Simulation summary

| Crystal | Space group | Case | measured | Functional | Ionization potential [eV] |
|---|---|---|---|---|---|
| InAs | - | (110) slab, about 9 Å thick, with Sb for the outermost As | - | PBEsol | 4.5 |
| tetragonal GeO2(001) | - | 4.3 Å film | - | PBEsol | 6.9 |
| rhombohedral ZrCdN2(10-10) | R-3m | 3.8 Å film | - | PBEsol | 4.5 |
| tetragonal SnO | - | 2D slab, 3 layers | SnO (P4/nmm): ionisation energy 4.65 eV (film, p-type, measured in air, photoelectron spectroscopy in air) | revPBE+D3(BJ) | 4.2 |
| LiAlH4 | P-43m | (110) surface, 5.7 Å film | - | r2SCAN | 7.4 |
| hexagonal LuCsS2(11-20) | P63/mmc | 7.9 Å film | - | PBEsol+D3 | 3.9 |
| trigonal AlSc2Ga3N6(10-10) | P31m | 14.8 Å film | - | PBEsol | 4.2 |
| PbSnTe2 | P4/mmm | (110) surface, 9.7 Å film | - | RPBE | 4.1 |
| TiO2-II(100) | - | 6.8 Å film | TiO2 (phase not stated): ionisation energy 7.3 eV | HSEsol | 8.9 |
| Sb4Se3Te3 | P2/m | sheet, 2 layers | - | r2SCAN | 5.0 |
| NbLiO3 | - | (0001) slab, about 9 Å thick | - | LDA | 7.0 |
| GaN | - | 2D slab | - | HSE06 | 6.0 |